Simulation summary

With DFT-PBEsol, we obtain for an individual copper adatom on a two-monolayer pseudomorphic nickel film on Ru(0001) (remark: the added element's arrangement is assumed) a ΔE(hcp − fcc) of -0.317 eV.